DFT results

| Crystal | Space group | System | Functional | Volume of the crystal at 775 K, by ab initio dynamics [Å³ per atom] |
|---|---|---|---|---|
| ZnSnP$_2$ | P$\bar{4}$m2, #115 | temperature: 775, phases: crystal | DFT (r2SCAN) | 22.99 |